r²SCAN+rVV10 predicts that GeSnC (No. 164) has a formation energy per atom of 0.6 eV atom⁻¹.
SevenNet-0 (machine-learned potential) gives Fe₂Ge₄SeTe₅ (No. 12) a formation energy per atom of 0.0 eV atom⁻¹.